Simulation summary

compound  symmetry  system  method  result
C18H12Br4  P-1  +2.4% biaxial strain in the (001) plane  r2SCAN+D3(BJ)  energy relative to the unstrained structure 0.712 meV per atom; average in-plane normal stress (+ tensile, − compressive) 0.339 GPa
zinc blende magnesium telluride  -  +0.5% biaxial strain in the (110) plane  BLYP  energy relative to the unstrained structure 0.393 meV per atom; average in-plane normal stress (+ tensile, − compressive) 0.324 GPa
Sc5RbTe8  C2/m  +1% uniaxial strain along [100]  DFT (r2SCAN)  energy relative to the unstrained structure 0.418 meV per atom; stress along the uniaxial loading direction (positive for tension) 0.455 GPa
PdCo3SiGe3  Cm  -2.4% biaxial strain in the (100) plane  MACE-MPA-0 (machine-learned potential)  energy relative to the unstrained structure 10.29 meV per atom; average in-plane normal stress (+ tensile, − compressive) -5.111 GPa
Co2TiZr  Fm-3m  -2.4% biaxial strain in the (111) plane  EAM (force field)  energy relative to the unstrained structure 14.74 meV per atom; average in-plane normal stress (+ tensile, − compressive) -6.634 GPa
IrBa3O6  C2/m  +2.4% biaxial strain in the (010) plane, other dimensions held  MACE-MPA-0 (machine-learned potential)  energy relative to the unstrained structure 9.910 meV per atom; average in-plane normal stress (+ tensile, − compressive) 3.532 GPa
RhPdNi2Ge2  P4mm  +0.75% uniaxial strain along [100]  MACE-MPA-0 (machine-learned potential)  energy relative to the unstrained structure 0.143 meV per atom; stress along the uniaxial loading direction (positive for tension) 0.456 GPa
BeNaKGeCl6  R3  +1% biaxial strain in the (0001) plane  DFT (PBEsol)  energy relative to the unstrained structure 0.138 meV per atom; average in-plane normal stress (+ tensile, − compressive) 0.201 GPa